Computed values

| crystal | space group | system | functional | remark | result |
|---|---|---|---|---|---|
| pyrite-type platinic oxide(111) slab | - | 8.5-Å-thick slab | r2SCAN meta-GGA | - | average nearest-neighbor distance 1.995 Å; slab thickness between the outermost nuclei 7.680 Å; minimum distance between any two atoms 1.957 Å |
| Ca₂PdH₄(100) slab | I4/mmm | 7.0-Å-thick slab | DFT (PBEsol) | - | valence band maximum below the vacuum level 3.33 eV |
| Ga₆P₂AsSb₃ | P1 | neutral antisite arsenic on the gallium sublattice (site 5 of 6), pure-element reservoirs, 24-atom supercell | HSE06 hybrid DFT | doubtful: it includes the strain energy of another functional's geometry | E_form 2.00 eV |
| GdSeO3Cl | Pnma | - | r2SCANh | - | calculated largest spacing between adjacent energy levels near the Fermi level 5.825 eV; calculated E_LUMO − E_HOMO 5.825 eV; maximum site-projected spin moment 6.931 μ_B |
| Ba₃MoO₆ | P2₁/c | rubidium dopant on a barium site (6-fold site), on 1 of 12 sublattice sites | HSE06 hybrid DFT | - | mean dopant–neighbour distance over the 6 closest atoms 2.879 Å; change in cell volume per atom -0.561 % |
| BaMg₂PtAg | Fmm2 | - | DFT (PBEsol) | - | density of states within about 0.4 eV of the Fermi energy 0.441 states/eV per atom |
| PbSnSTe(010) slab | Cm | 10.7-Å-thick slab | HSE06 hybrid DFT | - | calculated smallest direct gap 1.081 eV |
| AgCu₄(110) slab | I4/mmm | 7.5-Å-thick slab | HSE06 hybrid DFT | - | calculated band-gap energy 0.00 eV |